Calculated properties

r2SCAN+rVV10 predicts that α-quartz SiO₂(0001) with 9.7 OH per nm² before adsorption, all in geminal Si(OH)2 pairs, after taking up 2.8 HCl per nm² (1.44 nm² cell) (remark: from a provisional projection) has a mean H-Cl ICOHP (added H bonded to 1 Cl) of -7.40 eV and a mean H-Cl bond order ICOBI (added H bonded to 1 Cl) of 0.79.